Simulation summary

crystal & space group & theory & result \\
\hline
rhombohedral Pb8Zn(BO3)6 & R-3, no. 148 & r2SCAN & r2SCAN gap without the coupling 3.30 eV \\
monoclinic Sr2YRhO6 & P2_1/c, no. 14 & r2SCAN & mean Bader charge (Sr) 1.62 e; mean Bader charge (Y) 2.17 e; mean Bader charge (Rh) 1.86 e; mean Bader charge (O) -1.21 e \\